First-principles data

When a film, in (110) orientation, of La2AsSb (~9 Å thick ({100} of the parent cubic lattice)) is calculated with GGA-PBEsol, the E_vac − E_F is 3.76 eV.
When the (001) facet of Zr3As2 (space group Pnma) (film 10.1 angstroms in thickness) is calculated with GGA-PBEsol, the E_vac − E_F is 3.96 eV.
When the (010) facet of NbW3Mo2 (space group Imma) (film 9.5 angstroms in thickness) is calculated with GGA-PBEsol, the E_vac − E_F is 4.26 eV.
We ran r²SCAN on the (0001) facet of PtPd3Bi8 (space group R-3) (film 3.9 angstroms in thickness) (remark: doubtful) and found that its E_vac − E_F is 3.93 eV.
When the (10-10) facet of Y2Ir3Ga (space group P63/mmc) (film 14.2 angstroms in thickness) is calculated with r2SCAN+SOC, the E_vac − E_F is 3.50 eV.
We ran r²SCAN on the (100) facet of FePtCu2 (space group I-4m2) (film 5.5 angstroms in thickness) and found that its E_vac − E_F is 4.74 eV.
When the (001) facet of W2Mo13 (space group P-1) (film 12.8 angstroms in thickness) is calculated with GGA-PBEsol (remark: doubtful: a label or description may not fit the structure that was computed), the E_vac − E_F is 3.97 eV.
When the (101) surface of Ca2MgCu4 (space group I4/mcm) (15.0 Å film) is calculated with r²SCAN, the E_vac − E_F is 3.39 eV.